Computed values

ordered Sn0.125Si0.875 in Pm | PBEsol | unit-cell parameter a: 6.482 Å | b lattice parameter: 3.916 Å | cell parameter along the c axis: 6.805 Å | density: 3.031 g/cc | average nearest-neighbor distance: 2.376 Å | lattice parameter β (conventional cell): 90.02 °